First-principles data

Sb2S3, nanosheet, uniaxial ε = +1.6% along the shortest lattice translation by DFT-LDA => VBM depth below vacuum 5.64 eV
ordered InSe0.5S0.5, nanosheet by HSE06@PBE (remark: doubtful) => VBM depth below vacuum 6.49 eV